Computed values

r²SCAN predicts that Mg3W5Ag2 (P4/nmm) has a density of 11.63 g/cm³, an energy above competing phases of 35 meV/atom, a cohesive energy of 5.13 eV/atom and a states at Fermi level of 0.34 per eV per atom.
r²SCAN predicts that CaAg2WS4 (Imm2) has a calculated band gap of 0.00 eV.
r2SCAN+rVV10 gives Ag10Cu8Mg2O15 (I41/a) a volume of 13.2 Å³ per atom.
r2SCAN+rVV10 predicts that Ta3Bi5 (P21/m) has a density of 11.53 g/cm³, an energy above competing phases of 20 meV/atom, a cohesive energy of 4.70 eV/atom and a states at Fermi level of 0.50 per eV per atom.